Calculated properties

We ran GGA-PBEsol on neutral Al$_{\mathrm{Cu}}$ (13-fold site) in Ag$_2$Cu$_2$Al (#107) (supercell of 25 atoms) and found that its density of states within about 0.4 eV of the Fermi level is 0.263 states/eV per atom.
We ran r²SCAN on the Rb$_2$LiRhCl$_6$ (10$\bar{1}$0) surface (#164) (17.9-Å-thick slab) (remark: doubtful: it includes the strain energy of another functional's geometry) and found that its surface energy is 0.1 J/m².
We ran GGA-PBE on the yttrium orthoaluminate (11$\bar{2}$0) surface (#167) (7.9-Å-thick slab) and found that its ionization potential is 6.5 eV.
We ran rev-vdW-DF2 on a 2D sheet of ordered Sn$_{0.5}$Ge$_{0.5}$Se (#26) (2-layer slab) (remark: doubtful) and found that its ionization potential is 4.2 eV.
When the (010) surface of Rb2S (Pnma) (7.6 Å film) is calculated with PBE0@PBE, the ionization potential is 3.9 eV.
When the LiPt (11$\bar{2}$0) surface (#187) (5.5-Å-thick slab) is calculated with GGA-PBE (remark: doubtful), the density of states within about 0.2 eV of the Fermi level is 0.294 states/eV per atom.
We ran GGA-PBEsol on neutral V$_{\mathrm{Ga}}$ (site 1 of 6) in Ga$_6$P$_2$AsSb$_3$ (#6) (supercell of 24 atoms) and found that its mean outward shift of the defect site's first shell of neighbours is -0.312 Å and its largest shift of a host atom is 0.439 Å.
When a 2D sheet of α-lead monoxide (2-layer slab) is calculated with HSE06@PBE, the electron affinity is 2.0 eV.
We ran r²SCAN+rVV10 on Pb$_{\mathrm{Sc}}$ in ScGaAlInO$_6$ (#146) (1 in every 4 substituted) and found that its net spin moment of the cell is 1 μB and its largest spin moment on one atom is 0.164 μB.
When a 2D sheet of bismuth(III) telluride is calculated with GGA-PBE, the lattice constant a is 4.423 Å and the height between the outermost atoms is 7.573 Å.
We ran MACE-MPA-0+D3(BJ) (machine-learned potential) on a 2D sheet of 3R-MoSSe (#160) (2-layer slab) and found that its cleavage energy is 0.6 J/m².
When As$_{\mathrm{Si}}$ in La$_3$Si$_2$ (#127) (1 in every 12 substituted) is calculated with PET-OMat-S (machine-learned potential), the substitution energy is -1.2 eV.
We ran HSE06@PBE on a 2D sheet of BiSbSeTe$_2$ (#11) (2-layer slab) and found that its ionization potential is 5.1 eV.
When the TiGeSi (001) surface (#15) (4.3-Å-thick slab) is calculated with GGA-PBE, the work function is 3.9 eV.
In the lab, Rh (Fm-3m) shows a shear modulus of 147 GPa (fcc), a Young's modulus of 373 GPa (fcc), a C11 of 413 GPa (fcc, 300 K), a C12 of 194 GPa (fcc, 300 K) and a C44 of 184 GPa (single crystal). When fcc rhodium metal is calculated with r²SCAN, the density of states within about 0.4 eV of the Fermi level is 1.329 states/eV per atom, the shear modulus (Hill average) is 165.0 GPa, the Young's modulus (Hill average) is 414.5 GPa, the elastic constant C11 is 450.2 GPa, the elastic constant C12 is 199.7 GPa and the elastic constant C44 is 198.4 GPa.
When Sr$_2$CuO$_4$ (#139) is calculated with PBE+D3(BJ), the calculated band gap is 0.0 eV.
We ran BLYP on neutral Cu$_{\mathrm{i}}$ in tin carbide (#160) (supercell of 32 atoms) and found that its density of states within about 0.4 eV of the Fermi level is 0.127 states/eV per atom.
When a 2D sheet of boron nitride (#187) (number of layers: 1) is calculated with LDA, the cleavage energy is 0.2 J/m².
We ran PET-OMat-S (machine-learned potential) on neutral V$_{\mathrm{As}}$ in wurtzite aluminum arsenide (#186) (72-atom host supercell, Al-rich regime) and found that its formation energy is 2.8 eV.
When N$_{\mathrm{C}}$ in 3C-germanium carbide (1 in every 16 substituted) is calculated with SevenNet-0 (machine-learned potential), the substitution energy is -1.0 eV.
We ran SevenNet-0 (machine-learned potential) on the Li$_5$Al$_4$ (11$\bar{2}$0) surface (#164) (6.7-Å-thick slab) and found that its surface energy is 0.7 J/m².
When ZrMoN2 (P-6m2) is calculated with LDA, the density of states within about 0.4 eV of the Fermi level is 0.463 states/eV per atom.
When a 2D sheet of BeZn$_3$Si$_4$C$_4$S$_4$ is calculated with GGA-PBE (remark: doubtful), the work function is 4.1 eV.
We ran LDA (VWN) on the (110) surface plane of white tin (tin) (6.3-Å-thick slab) (remark: doubtful) and found that its density of states within about 0.2 eV of the Fermi level is 0.974 states/eV per atom.